First-principles data

hybrid DFT (HSE06) gives the Y-Mg-Al compound YMgAl4 (F-43m) a DOS within ~0.2 eV of E_F of 0.461 states/eV per atom.
hybrid DFT (HSE06) predicts that beta-MoGe2 (I4/mmm) (+2.4% biaxial strain in the (100) plane, other dimensions held) has a DOS within ~0.2 eV of E_F of 0.094 states/eV per atom.
TASK predicts that Ru2CoAl2 (I4/mmm) has a DOS within ~0.2 eV of E_F of 0.673 states/eV per atom, a spin polarization ratio near the Fermi energy of -57.60 % and a maximum site-projected spin moment of 2.367 μ_B.
DFT (r2SCAN) predicts that Sc6IrCo (I4/mmm) has a DOS within ~0.2 eV of E_F of 1.165 states/eV per atom, a spin polarization ratio near the Fermi energy of -4.76 % and a maximum site-projected spin moment of 1.423 μ_B.
DFT (LDA) predicts that the Cr-Ru compound Cr5Ru3 (Cmmm) (constrained to the Cr5Fe3 lattice) has a DOS within ~0.2 eV of E_F of 0.974 states/eV per atom.
r2SCAN+D3(BJ) gives As2Te5 (C2/m) (+2% biaxial strain parallel to (100), zero out-of-plane strain) a DOS within ~0.2 eV of E_F of 0.115 states/eV per atom.
MN15-L gives TaCr2BC (Pmc21) (constrained to the TaMo2BC lattice) a DOS within ~0.2 eV of E_F of 0.683 states/eV per atom, a spin polarization ratio near the Fermi energy of 41.19 % and a maximum site-projected spin moment of 2.323 μ_B.
DFT (PBEsol) predicts that Cr2GeN (P63/mmc) has a DOS within ~0.2 eV of E_F of 0.968 states/eV per atom, a spin polarization ratio near the Fermi energy of -0.47 % and a maximum site-projected spin moment of 0.395 μ_B.
DFT (PBEsol) gives Co3Cu (P-6m2) (-1.6% biaxial strain in the (0001) plane) a DOS within ~0.2 eV of E_F of 0.984 states/eV per atom, an average v_F of 2.800 10⁵ m/s, a spin polarization ratio near the Fermi energy of -65.69 %, a maximum site-projected spin moment of 1.548 μ_B, an elastic strain energy of 8.548 meV atom⁻¹ and a mean in-plane stress σ_∥ (positive = tensile) of -8.287 GPa.
optB86b-vdW+SOC gives the Mo-Mn compound MoMn3 (Cmcm) a DOS within ~0.2 eV of E_F of 1.192 states/eV per atom, a maximum site-projected spin moment of 2.314 μ_B and a largest single-atom μ_orb (magnitude) of 0.019 μ_B.
hybrid DFT (HSE06) gives the molybdenum ruthenium iridium oxide MoRuIrO6 (P3m1) a DOS within ~0.2 eV of E_F of 0.139 states/eV per atom, a spin polarization ratio near the Fermi energy of 24.23 % and a maximum site-projected spin moment of 1.777 μ_B.
DFT (r2SCAN) gives Si5C2Sn3 (Cm) (at a pressure of 10 GPa) a DOS within ~0.2 eV of E_F of 0.169 states/eV per atom.
DFT (PBEsol) predicts that the titanium oxide Ti6O (P-31m) ((11-20) biaxial strain, ε = -3.6%) has a DOS within ~0.2 eV of E_F of 0.823 states/eV per atom, an elastic strain energy of 31.24 meV atom⁻¹ and a mean in-plane stress σ_∥ (positive = tensile) of -9.571 GPa.
DFT (r2SCAN) gives the hafnium nitride Hf4N3 (C2/m) ((001) biaxial strain, ε = -1%) a DOS within ~0.2 eV of E_F of 0.341 states/eV per atom, an elastic strain energy of 3.581 meV atom⁻¹ and a mean in-plane stress σ_∥ (positive = tensile) of -4.324 GPa.
DFT (PBEsol) predicts that the scandium titanium iron oxide ScTi2FeO6 (R3) has a DOS within ~0.2 eV of E_F of 0.388 states/eV per atom, a spin polarization ratio near the Fermi energy of -98.92 % and a maximum site-projected spin moment of 3.405 μ_B.
rev-vdW-DF2 gives the Zr-Pd compound ZrPd3 (Pm-3m) a DOS within ~0.2 eV of E_F of 0.409 states/eV per atom, an average v_F of 2.564 10⁵ m/s, a polycrystalline shear modulus in the Voigt-Reuss-Hill approximation of 84.99 GPa, a Young's modulus E in the Hill approximation of 221.1 GPa, a C11 of 272.9 GPa and a C12 of 141.0 GPa.
rSCAN predicts that the V-Ru compound V7Ru (I4/mmm) has a DOS within ~0.2 eV of E_F of 1.090 states/eV per atom.
hybrid DFT (HSE06) gives MoWC2 (P-6m2) (on the lattice of NbMoC2) a DOS within ~0.2 eV of E_F of 0.142 states/eV per atom, a polycrystalline shear modulus in the Voigt-Reuss-Hill approximation of 256.1 GPa, a Young's modulus E in the Hill approximation of 610.6 GPa, a C11 of 603.6 GPa, a C12 of 186.6 GPa and a C13 of 133.1 GPa.
DFT (r2SCAN) predicts that CaCu6As2 (P4/mmm) (+2.25% shear strain between [110] and [001]) has a DOS within ~0.2 eV of E_F of 0.298 states/eV per atom.
WC predicts that ZrAuSn (P-6m2) has a DOS within ~0.2 eV of E_F of 0.555 states/eV per atom.
DFT (LDA) predicts that the vanadium molybdenum chloride VMoCl6 (R-3) has a DOS within ~0.2 eV of E_F of 1.289 states/eV per atom, a spin polarization ratio near the Fermi energy of -16.74 % and a maximum site-projected spin moment of 2.077 μ_B.
r2SCAN+D3(BJ) predicts that the hafnium tin telluride HfSn2Te6 (C2/m) (uniaxially strained by -1% along [001]) (remark: doubtful) has a DOS within ~0.2 eV of E_F of 0.427 states/eV per atom.
MS0 predicts that the chromium vanadium molybdenum oxide CrV2MoO6 (R3) ((0001) biaxial strain, ε = -0.8%) (remark: doubtful) has a DOS within ~0.2 eV of E_F of 0.551 states/eV per atom, a spin polarization ratio near the Fermi energy of 11.15 % and a maximum site-projected spin moment of 2.586 μ_B.
hybrid DFT (HSE06) predicts that Hf2TlC MAX phase (uniaxially strained by -1.5% along [0001]) has a DOS within ~0.2 eV of E_F of 0.171 states/eV per atom.
DFT (PBEsol) gives the platinum lead phosphide Pt5PbP (P4/mmm) (+2.4% biaxial strain parallel to (110), zero out-of-plane strain) a DOS within ~0.2 eV of E_F of 0.372 states/eV per atom, an elastic strain energy of 25.02 meV atom⁻¹ and a mean in-plane stress σ_∥ (positive = tensile) of 9.614 GPa.
DFT (r2SCAN) gives AlWTiHf2N5 (Imm2) (constrained to the CrWTiHf2N5 lattice) a DOS within ~0.2 eV of E_F of 0.385 states/eV per atom.
vdW-DF-cx predicts that HfPtTe4 (C2/m) has a DOS within ~0.2 eV of E_F of 0.422 states/eV per atom.
rev-vdW-DF2 gives MoReSe2Te2 (P-6m2) a DOS within ~0.2 eV of E_F of 0.493 states/eV per atom.
DFT (LDA) predicts that the iridium antimonide Ir7Sb (Fm-3m) (constrained to the Pt7Sb lattice) has a DOS within ~0.2 eV of E_F of 0.853 states/eV per atom.
hybrid DFT (HSE06) gives the Pd-Ni compound PdNi3 (C2/m) (magnetic ordering: ferromagnetic) a DOS within ~0.2 eV of E_F of 0.263 states/eV per atom, a spin polarization ratio near the Fermi energy of -11.67 % and a maximum site-projected spin moment of 1.099 μ_B.
DFT (PBEsol) predicts that the Co-Cu-Al compound Co4CuAl5 (R-3m) ((0001) biaxial strain, ε = +1%) has a DOS within ~0.2 eV of E_F of 0.567 states/eV per atom, an elastic strain energy of 2.896 meV atom⁻¹ and a mean in-plane stress σ_∥ (positive = tensile) of 3.919 GPa.
HSE12s predicts that SmLa2O4Cl (P4/mmm) has a DOS within ~0.2 eV of E_F of 0.527 states/eV per atom, a spin polarization ratio near the Fermi energy of 100 % and a maximum site-projected spin moment of 4.978 μ_B.